Calculated properties

Crystal & Case & Theory & Mean length of the stretching bonds [Å] \\
\hline
α-cristobalite SiO2(101) with a single-silanol density of 4.9 nm⁻² & band of the Hf-O stretch of OH bonded to Hf (mixed with the bend of OH bonded to Hf; the 3rd highest in wavenumber of 3 such; 2 modes per cell) at the reacting site before the step Hf-O-H* + TiCl4 → Hf-O-TiCl3* + HCl (earlier: HfCl4 binds at O-H and loses Cl as HCl, then H2O replaces the grafted group's Cl with OH, releasing HCl (three times)), in-plane cell area of 1.6 nm² & rev-vdW-DF2 & 2.028 \\